DFT results

crystal; symmetry; functional; bulk modulus B [GPa]
CuAu-ordered GaAlAs2; P-4m2; PET-OMat-S (machine-learned potential); 63
Zn5SSe4; I-4m2; Stillinger-Weber (force field); 70
HfZr7C5N3; Cm; PET-OMat-S (machine-learned potential); 227
HfGeZrTiO8; P2; SevenNet-l3i5 (machine-learned potential); 176
Ti2ZrCN2; I4mm; PET-OMat-S (machine-learned potential); 245
AlInN2; P-4m2; PET-OMat-S+D3(BJ) (machine-learned potential); 160
TaNbCN; P3m1; PET-OMat-S (machine-learned potential); 302
InAlO3; R3c; SevenNet-0 (machine-learned potential); 161
Sc2In2AlGa3N8; C2/m; PET-MAD-S 1.6 (machine-learned potential); 226
GaAl4P2Sb3; R3m; DFT (PBEsol); 63
Mg5CdTe5Se; P31m; PET-OMat-S (machine-learned potential); 36
Cd5SSe4; R3m; Stillinger-Weber (force field); 55